DFT results

LiCoAsO4 in P2_1/m, no. 11 was studied in r2SCAN+U, where its energy above the ground-state hull equals 0.0 meV atom⁻¹ and its ρ equals 4.57 g/cm³.